Computed values

At the PBEsol (partly with r2SCAN force constants) + T-matrix and Boltzmann transport level, a phosphorus interstitial defect in zincblende GeSi [F-43m, #216] (ordered approximant, net defect charge +1 e, e-ph scattering omitted) (remark: the same calculation in r2SCAN missed its lab check on dopants that give free carriers; from a small supercell, whose images affect the defect strongly; the real, disordered material conducts heat much less well; the force constants are rough) shows a lattice thermal conductivity at 300 K for a defect concentration of 1 × 10¹⁷ cm⁻³ of 108 W/m-K, a 300 K lattice thermal conductivity at a defect density of 1E18 cm-3 of 104 W/m-K, a lattice thermal conductivity κl (300 K, 1e19 defects/cm³) of 85.2 W/m-K, a lattice heat conductivity for 1 × 10²⁰ defects per cubic centimetre at 300 K of 49.0 W/m-K and a 300 K lattice thermal conductivity at a defect density of 1E21 cm-3 of 23.7 W/m-K.
According to r2SCAN + T-matrix and Boltzmann transport, Na on Si's site in 4H-SiC [P63mc] (4H polytype, quasi-cubic (k) Si site, neutral, 3 unpaired electrons, 1e20 defects/cm³) (remark: this method missed its lab check; leaves out scattering by the defect's spin or reorientation; the change in the bonds probably reaches beyond the atoms calculated) has a κ_lat perpendicular to c at 300 K of 186 W/m-K and a κph(300 K) along c of 162 W/m-K.